At the RPBE//rev-vdW-DF2 level, MoO2Cl2* → MoO2Cl* + Cl* on Si-terminated tetragonal MoSi2(112) with 4.8 Cl/nm² preadsorbed (lateral cell area: 1.24 nm²) (remark: the surface itself rearranges; the layer rearranges into a higher form than its reference, and a lower one may exist) shows a TS energy vs. gas-phase reactant of 1.28 eV and a ΔE_TS relative to the clean surface (gas-phase reference for both) of 2.48 eV.
At the optB88-vdW//rev-vdW-DF2 level, the reaction CH3OH* → CH3O* + H* on Mo(110) precovered with 7.1 F per nm² (1.12 nm² cell) (remark: the same calculation in rev-vdW-DF2 missed its lab check on clean surfaces' barriers; the barrier may be too high, as the path starts above the reactants' lowest state; the layer rearranges into a higher form than its reference, and a lower one may exist; any barrier to entering the layer is left out) shows a TS energy vs. gas-phase reactant of -0.34 eV.
At the RPBE//rev-vdW-DF2 level, the reaction Ru(acac)2(CO)2* → Ru(acac)(CO)2* + acac* on Ru(0001) precovered with 5.7 NH per nm² (1.59 nm² cell, acac: acetylacetonate) (remark: any barrier to entering the layer is left out; DFT didn't follow the whole path) shows a TS energy vs. gas-phase reactant of 1.89 eV.
At the RPBE//rev-vdW-DF2 level, the elementary step SiCl2* → SiCl* + Cl* on CO-covered Rh(111) with 7.9 preadsorbed CO per nm² (lateral cell area: 1.01 nm²) (remark: any barrier to entering the layer is left out) shows a TS energy vs. gas-phase reactant of -0.89 eV.
According to rev-vdW-DF2, the reaction Ir(MeCp)(cod)* → Ir(cyclo[CCH2CH2CHCHCH2CH2CH])(MeCp)* + H* on Ir(111) precovered with 0.6 (MeCp) per nm² (1.61 nm² cell, cod: 1,5-cyclooctadiene) (remark: this method missed its lab check on clean surfaces' barriers; any barrier to entering the layer is left out) has a TS energy vs. gas-phase reactant of -0.62 eV.